First-principles data

Ba2ZrSnO6 in Fm-3m (+2% biaxial strain in the (001) plane, other dimensions held) was studied in PBE, where its mean in-plane stress, positive in tension equals 6.126 GPa.
KNa3Ga6 in I4mm (+3% biaxial strain in the (001) plane, other dimensions held) was studied in LDA, where its mean in-plane stress, positive in tension equals 2.738 GPa.
Within PBE, Ba4HfZrTi2O12 in Amm2 (+2% biaxial strain in the (100) plane, other dimensions held) is found to have a mean in-plane stress, positive in tension of 5.368 GPa.
PtSn4 in Ccce (+1.5% biaxial strain in the (001) plane) was studied in rev-vdW-DF2, where its mean in-plane stress, positive in tension equals 1.646 GPa.
PrYAl4 in F-43m (-2% biaxial strain in the (001) plane) was studied in PBE, where its mean in-plane stress, positive in tension equals -3.635 GPa.
Within PBEsol, Ge2SiN4 in Cc (-3% biaxial strain in the (010) plane) is found to have a mean in-plane stress, positive in tension of -14.29 GPa.
Hf2ZrTiO8 in P-42m (+1.5% biaxial strain in the (001) plane) was studied in PBEsol, where its mean in-plane stress, positive in tension equals 6.319 GPa.
Within PBE, GaAlO3 in R3c (-2% biaxial strain in the (0001) plane) (remark: doubtful) is found to have a mean in-plane stress, positive in tension of -10.42 GPa.